{"compound": "Pt3Pd3Zn", "space_group": "P63/m", "system": "O_i^0, 28-atom supercell", "method": "PBEsol+U", "average DOS within approximately ±0.4 eV of the Fermi level [states/eV per atom]": 1.156}
{"compound": "CsMgInAs2", "space_group": "C2/m", "system": "v_As^0 (5-fold site), 30-atom supercell", "method": "DFT-HSE06", "calculated largest gap near E_F [eV]": 1.040, "calculated E_gap (HOMO-LUMO) [eV]": 0.000}